## thermal ALD of Mo on Mo(321) from Mo((CH3)3CN)2(N(CH3)2)2, then O2, doses: 10 Pa for 2 s then 100 Pa for 10 s, with 5 s purges
a mean-field microkinetic model on r²SCAN+rVV10//rev-vdW-DF2 (worse than guessing on published processes) results
remark: this model missed its lab check; every site acts as a step edge in the model; the model has no sink for the precursor's carbon, so any that stays limits growth; saturation is unsure, as dense layers rebuild the surface; no growth of Mo, with solid MoO2 favoured; that may be false, as this functional puts deposition too far uphill
net Mo growth per cycle (100 °C): 0.00 atoms/nm²
net Mo growth per cycle (300 °C): 0.00 atoms/nm²